r2SCAN predicts that Na$_{4}$Ga$_{2}$S$_{5}$ (#14) has a heat of formation of -1.21 eV atom⁻¹.

r²SCAN+rVV10 gives K$_{2}$Tl$_{2}$SnBr$_{6}$ (#12) a heat of formation of -1.26 eV atom⁻¹.

r2SCAN predicts that HfCo2Ir (P4/mmm) has a heat of formation of -0.39 eV atom⁻¹.

r²SCAN+U gives Ca$_{4}$U$_{2}$O$_{9}$ (#165) a heat of formation of -3.45 eV atom⁻¹.

r²SCAN+U gives Pu(HF$_{2}$)F$_{2}$ (#63) a heat of formation of -3.32 eV atom⁻¹.

r2SCAN predicts that LaPt$_{3}$Sn (#99) has a heat of formation of -0.93 eV atom⁻¹.

r2SCAN predicts that SrAg$_{2}$In$_{2}$ (#62) has a heat of formation of -0.35 eV atom⁻¹.

r2SCAN gives Ta$_{4}$W$_{3}$ (#8) a heat of formation of -0.08 eV atom⁻¹.